Simulation summary

Crystal; Symmetry; Method; Remark; Lowest optical phonon frequency at Γ (imaginary shown as negative) [1/cm]
Mn2AlSi2; P-3m1; HSE06 hybrid DFT; not the ground state; 70.43
cubic Mg₂HgSn; Fm3̄m; DFT (PBEsol); -; 61.87